InHCl (space group I4/mmm, #139) | GW (G0W0@r²SCAN) | theoretical E_gap 4.83 eV
LaCuAl3 (space group Fmm2, #42) | optB88-vdW | theoretical E_gap 0.00 eV
IrPt3Rh4 (space group R-3m), at 4.5 GPa | optB88-vdW | theoretical E_gap 0.00 eV
HfTaPdSb3 (space group I212121, #24) | vdW-DF2 | theoretical E_gap 0.00 eV